Simulation summary

## Ti₂Pt₂Pd [P4/mbm]
EAM (force field) results
volume: 16.9 Å³/atom

## Ge₃Si₂ [I4₁/amd], (0 0 1)-oriented surface, 7.0 Å thick hydrogen-passivated film
HSE06+BSE results
binding energy of the lowest direct exciton: 0.558 eV
energy of the lowest bright exciton: 2.147 eV

## Zn₅Se₄Te [Cm], Zn-site Fe (next to 3 Se and 1 Te), substituted fraction x = 1/15
MACE-MPA-0 (machine-learned potential) results
substitution energy: 1.57 eV

## RbAuBr₄ [P2₁/c], (0 0 1)-oriented surface, t_film = 8.7 Å
HSE06 results
computed band gap: 2.60 eV

## PdIn₂ [Fm3̄m]
r2SCAN+D3(BJ) results
density of states within about 0.2 eV of the Fermi level: 0.354 states/eV per atom
mean Fermi velocity: 12.44 10⁵ m/s

## Nb3Al2C [P4132]
optB88-vdW results
computed gap between filled and empty levels: 0.000 eV

## Nb₄WSi₃ [I4/mcm], (1 0 1)-oriented surface, t_film = 11.2 Å
r2SCAN results
density of states within about 0.2 eV of the Fermi level: 0.486 states/eV per atom

## InGa₇PSb₇ [Cm], Ga-site Sn (site 6 of 7), substituted fraction x = 1/14
TASK results
computed widest gap near the Fermi level: 0.558 eV
computed gap between filled and empty levels: 0.000 eV

## δ′-NbN, Nb-site Pd, substituted fraction x = 1/18
r2SCAN results
lattice constant a: 2.984 Å
lattice constant c: 5.555 Å
mean distance from the doped site to its 6 nearest neighbours: 2.373 Å
change in volume per atom: 0.478 %

## La₂TaN₃O [Immm], (1 0 0)-oriented surface, t_film = 4.0 Å
HSE06 results
computed band gap: 2.20 eV

## Ba2SnBi2 [Cmc21], (100) surface, 9.4 Å film
LDA results
remark: doubtful: it includes the strain energy of another functional's geometry
surface energy: 0.57 J/m2

## Ti5Hf2C2N5 [P-1], neutral N vacancy (next to 3 Hf and 3 Ti), 28-atom cell, from the pure elements
r2SCAN+SOC results
remark: doubtful: it includes the strain energy of another functional's geometry
formation energy: 3.28 eV